Task: estimate the r²SCAN+rVV10 result for KCu2SbSe4 in I-42m.
Answer: magnetic moment 0.00 μB per atom

Task: estimate the r2SCAN meta-GGA result for Ti2WC3 in P6_3/mmc.
Answer: magnetic moment 0.00 μB per atom